r2SCAN predicts that a complex of sulfur on the carbon site and boron on the silicon site in 4H-SiC (No. 186) (4H polytype, charge +1, Cs symmetry, atom: the defect's B, with 3 C and 1 S as neighbours) has an on-site force constant (stiffest axis, with all other atoms held) of 19.5 eV/Å², an on-site force constant (middle axis, with all other atoms held) of 18.9 eV/Å² and an on-site force constant (softest axis, with all other atoms held) of 12.6 eV/Å².
r2SCAN predicts that Mo on W's site next to P on Se's site in 2H-WSe2 (P63/mmc) (2H polytype, at the measured lattice, charge 0, Cs symmetry, atom: the defect's P, with 2 W and 1 Mo as neighbours) has an on-site force constant (stiffest axis, with all other atoms held) of 13.3 eV/Å², an on-site force constant (middle axis, with all other atoms held) of 12.9 eV/Å² and an on-site force constant (softest axis, with all other atoms held) of 12.3 eV/Å².
r2SCAN gives a complex of oxygen in an interstitial position and a carbon substitutional in α-Ge (at the measured lattice, charge 0, Cs symmetry, atom: the defect's C, with 4 Ge as neighbours) an on-site force constant (stiffest axis, with all other atoms held) of 15.7 eV/Å², an on-site force constant (middle axis, with all other atoms held) of 11.8 eV/Å² and an on-site force constant (softest axis, with all other atoms held) of 9.93 eV/Å².
r2SCAN predicts that a complex of hydrogen in an interstitial position and zinc on the gallium site in cubic GaAs (charge 0, C3v symmetry, atom: the defect's H, with 1 As and 1 Zn as neighbours) has an on-site force constant (stiffest axis, with all other atoms held) of 17.8 eV/Å², an on-site force constant (middle axis, with all other atoms held) of 0.51 eV/Å², an on-site force constant (softest axis, with all other atoms held) of 0.50 eV/Å² and a harmonic zero-point energy with H less that with D of 53 meV.
r2SCAN predicts that a complex of a gallium vacancy and boron on the gallium site in alpha-GaN (charge -2, C1 symmetry, atom: the defect's B, with 4 N as neighbours) (remark: the defect has a further local mode, which wasn't calculated) has an on-site force constant (stiffest axis, with all other atoms held) of 19.1 eV/Å², an on-site force constant (middle axis, with all other atoms held) of 16.0 eV/Å² and an on-site force constant (softest axis, with all other atoms held) of 13.8 eV/Å².
r2SCAN gives Sc on Al's site next to interstitial N in wurtzite AlN (P63mc) (charge +1, Cs symmetry, atom: the defect's N, with 1 N, 1 Al and 1 Sc as neighbours) an on-site force constant (stiffest axis, with all other atoms held) of 75.0 eV/Å², an on-site force constant (middle axis, with all other atoms held) of 13.9 eV/Å² and an on-site force constant (softest axis, with all other atoms held) of 1.34 eV/Å².
r2SCAN predicts that a complex of silicon on the zirconium site and carbon on the oxygen site in monoclinic ZrO2 (No. 14) (charge -2, at a 4-fold site of O, C1 symmetry, atom: the defect's Si, with 3 O and 1 C as neighbours) (remark: the structure may be metastable in r2SCAN) has an on-site force constant (stiffest axis, with all other atoms held) of 35.5 eV/Å², an on-site force constant (middle axis, with all other atoms held) of 34.5 eV/Å² and an on-site force constant (softest axis, with all other atoms held) of 26.1 eV/Å².
r2SCAN predicts that Si on Hf's site next to a vacancy of Hf in HfSiO4 (I41/amd) (charge -4, C2 symmetry, atom: the defect's Si, with 4 O as neighbours) has an on-site force constant (stiffest axis, with all other atoms held) of 59.8 eV/Å², an on-site force constant (middle axis, with all other atoms held) of 43.7 eV/Å² and an on-site force constant (softest axis, with all other atoms held) of 31.7 eV/Å².
r2SCAN gives a complex of titanium on the hafnium site and carbon on the oxygen site in ordered Hf0.5Zr0.5O2 (No. 7) (polar orthorhombic phase, Hf and Zr in alternate (001) planes, charge -2, at a 4-fold site of O, C1 symmetry, atom: the defect's C, with 1 Ti, 2 Zr, 1 Hf and 4 O as neighbours) an on-site force constant (stiffest axis, with all other atoms held) of 28.7 eV/Å², an on-site force constant (middle axis, with all other atoms held) of 18.0 eV/Å² and an on-site force constant (softest axis, with all other atoms held) of 15.1 eV/Å².
r2SCAN gives a complex of indium on the zinc site and chlorine on the selenium site in cubic ZnSe (charge 0, Cs symmetry, atom: the defect's Cl, with 2 Zn and 1 In as neighbours) (remark: the structure may be metastable in r2SCAN) an on-site force constant (stiffest axis, with all other atoms held) of 7.27 eV/Å², an on-site force constant (middle axis, with all other atoms held) of 4.32 eV/Å² and an on-site force constant (softest axis, with all other atoms held) of 0.99 eV/Å².
r2SCAN gives a complex of gallium on the magnesium site and boron on the magnesium site in rocksalt MgO (charge 0, Cs symmetry, atom: the defect's B, with 2 O and 1 Ga as neighbours) an on-site force constant (stiffest axis, with all other atoms held) of 43.9 eV/Å², an on-site force constant (middle axis, with all other atoms held) of 32.1 eV/Å² and an on-site force constant (softest axis, with all other atoms held) of 12.2 eV/Å².
r2SCAN gives O on C's site in C (Fd-3m) (charge -2, Cs but nearly C2v symmetry, atom: the defect's O, with 2 C as neighbours) an on-site force constant (stiffest axis, with all other atoms held) of 54.1 eV/Å², an on-site force constant (middle axis, with all other atoms held) of 29.5 eV/Å² and an on-site force constant (softest axis, with all other atoms held) of 10.7 eV/Å².
r2SCAN gives a complex of the oxygen self-interstitial and zirconium on the hafnium site in HfO2 (No. 29) (charge 0, at a 3-fold site of O, C1 symmetry, atom: the defect's O, with 1 O, 3 Hf and 1 Zr as neighbours) an on-site force constant (stiffest axis, with all other atoms held) of 34.3 eV/Å², an on-site force constant (middle axis, with all other atoms held) of 15.3 eV/Å² and an on-site force constant (softest axis, with all other atoms held) of 5.36 eV/Å².